Crystal; Symmetry; Method; Bulk modulus [GPa]
Mg2Mn2Ta2O9; P-3c1; r2SCAN+U; 161